Calculated properties

Crystal, Theory, Remark, Result
Ga on O-terminated diamond(111), r2SCAN meta-GGA, -, interface energy -3.83 J/m²
PdGe/ZnO(000-1), r2SCAN meta-GGA, -, interface energy 0.40 J/m²
Fm-3m YSe(100) on P63/mmc LiO(10-12), r2SCAN+rVV10 with HSE06 band edges, this method failed a lab check: a barrier's change between two metals on one substrate, electron barrier 0.72 eV; hole barrier 3.64 eV
P-3m1 SnSe2(0001) on R-3c IrF3(0001), r2SCAN+rVV10, -, shortest distance across 2.38 Å; interface dipole -1.76 eV
Hf3Mo/a-ZrO2 interface, r2SCAN with HSE06 band edges, a learned potential made the glass; doubtful, hole barrier 4.245 eV
SrAg5(0001) grown on Pd2Ge(11-21), r2SCAN+rVV10, -, work of separation 2.19 J/m²; shortest distance across 2.53 Å; contact potential -1.28 eV
CoAl(110) on VB(111) (CrB structure), r2SCAN+rVV10, -, work of separation 4.68 J/m²; work of adhesion (at most twice the metal's surface energy) 4.68 J/m²; contact angle 41 degrees; spacing 1.70 Å
Li2S(111)/InN(10-10), r2SCAN+rVV10 with HSE06 band edges, -, valence offset (film less substrate) -0.79 eV; conduction offset (film less substrate) 2.85 eV
P63/mmc Mg(0001) on P4/nmm SrTiN2(001), r2SCAN+rVV10 with HSE06 band edges, this method failed a lab check: a barrier's change between two metals on one substrate, electron barrier 0.22 eV; hole barrier 1.70 eV
Ga3Ti/a-Al2O3 interface, r2SCAN meta-GGA, a learned potential made the glass, work function of the parted electrode 4.217 eV; unrelaxed work of separation 0.901 J/m²
CrP2/4H-SiC(000-1), r2SCAN meta-GGA, -, interface energy 1.81 J/m²
CaO(001) (rock salt type) covered by Au(111), r2SCAN+rVV10 with HSE06 band edges, -, electron barrier 3.51 eV